First-principles data

Be$_2$CdHgS$_4$(11-20) slab (No. 156), d$_{slab}$ = 9.3 Å | PET-MAD-S 1.6 (machine-learned potential) | E$_{surf}$: 0.08 J m-2
monoclinic AlGaO$_3$(100) slab, d$_{slab}$ = 5.9 Å | DFT (LDA) (remark: doubtful: it includes the strain energy of another functional's geometry) | E$_{surf}$: 1.11 J m-2
SnSi5N8 (Pm), O substituting for N (site 4 of 8), 6.25% O | HSEsol | computed maximum gap around the Fermi energy: 2.001 eV | computed HOMO-LUMO gap: 1.026 eV | net spin magnetisation per cell: 0.981 Bohr magnetons | maximum local spin moment: 0.289 Bohr magnetons
Fe$_2$NiPt(110) slab (No. 47), d$_{slab}$ = 8.5 Å | MACE-MPA-0 (machine-learned potential) | E$_{surf}$: 1.82 J m-2
Al3InN4 (P-43m) | SevenNet-l3i5 (machine-learned potential) | average volume per atom: 11.8 A^3/atom
AlGaN$_2$(11-20) slab (No. 166), d$_{slab}$ = 8.8 Å | DFT (LDA) | electron affinity (EA): 4.48 eV
zinc-blende GeSi(110) slab (No. 216), film thickness: 7.9 Å, termination: H | HSE06@PBE | ionization potential: 4.95 eV
1T-titanium(IV) telluride (No. 164), freestanding sheet, 5 monolayers | optB86b-vdW | density of states within about 0.2 eV of the Fermi energy: 0.504 states/eV per atom